Computed values

r2SCAN run on thallium nickel sulfide (TlNiS) (P4/nmm, no. 129) (remark: the magnetic order is undecided) finished: largest site-resolved magnetic moment = 0.79 μ_B, saturation magnetisation μ_0M_s = 0.00 T, absolute DOS spin polarization at EF = 0.00 %, E(lowest non-FM order) − E(FM) = -2 meV per magnetic atom
G0W0 from r2SCAN run on potassium erbium telluride (KErTe2) (R-3m, no. 166), start: r²SCAN (remark: 4f levels left out) finished: lowest direct r2SCAN+G0W0 bandgap = 3.77 eV, ΔEg (direct minus fundamental, G0W0 from r²SCAN) = 1.10 eV
r2SCAN+rVV10 run on neodymium indium telluride (Nd2InTe) (Cmcm, no. 63) finished: compression modulus = 61 GPa
G0W0 from r2SCAN (with r2SCAN's spin-orbit coupling added) run on magnesium beryllium telluride (MgBe2Te3) (Cc, no. 9) finished: calculated smallest direct gap from G0W0 with spin-orbit coupling = 3.65 eV, calculated difference between the direct and fundamental band gaps (G0W0+SOC) = 0.55 eV